Calculated properties

Within r2SCAN, CaRhAl11 (space group C2/m, no. 12) is found to have a D(EF) of 0.36 per eV per atom.